crystal	symmetry	functional	formation energy [eV per atom]
Cs2AgInCl6 double perovskite	Fm-3m	PBEsol	-1.46